Calculated properties

Calculations on CuNi in I41/amd, No. 141 (constrained to the AuCu lattice) with DFT-LDA yield a density of states within about 0.2 eV of the Fermi level of 1.696 states/eV per atom, a mean Fermi velocity of 1.653 10⁵ m/s, a spin polarisation near the Fermi level of -66.21 % and a largest spin moment on one atom of 0.409 μB. With PET-OMat-S (machine-learned potential), we obtain for ordered W0.5Mo0.5N in Amm2, No. 38 a shear modulus (Hill average) of 133.8 GPa, a Young's modulus (Hill average) of 357.0 GPa, a Poisson's ratio (Hill average) of 0.334, a longitudinal speed of sound in a polycrystal of 6.565 km/s, a transverse speed of sound in a polycrystal of 3.279 km/s and an elastic Debye temperature of 503.9 K. Calculations on Mo2W3C5 in Amm2 with MACE-MPA-0 (machine-learned potential) yield a formation energy of -0.11 eV/atom. Calculations on Al3Cu2Ta in P4/mmm, No. 123 with GGA-PBEsol yield a resistivity times mean free path, ρλ (in the basal plane) of 11.73 10⁻¹⁶ Ω m², a resistivity times mean free path, ρλ (along c) of 12.95 10⁻¹⁶ Ω m², a Poisson's ratio (Hill average) of 0.309, a longitudinal speed of sound in a polycrystal of 5.439 km/s, a transverse speed of sound in a polycrystal of 2.857 km/s and an elastic Debye temperature of 394.7 K. With GGA-PBEsol, we obtain for S3SeTeZn5 in R3m, No. 160 (biaxially strained by -1.5% in the (10-10) plane) a volume of 21.1 Å³/atom. As measured, InAs0.4Sb0.6 (alloy, F-43m) has an optical gap of 0.1 eV (298 K, approximate composition of gap minimum; may be raised by Moss-Burstein shift, optical absorption). With HISS+SOC, we obtain for In5As2Sb3 in I-4m2 a calculated band gap of 0.22 eV. With PET-OMat-S+D3(BJ) (machine-learned potential), we obtain for As2Se3 in C2/m, No. 12 (+3% uniaxial deformation along [100], cell otherwise fixed) a lowest optical phonon at the zone centre (negative if imaginary) of 53.38 cm⁻¹. Calculations on CuKS in Pnma, No. 62 with GGA-PBEsol yield a bulk modulus of 19 GPa.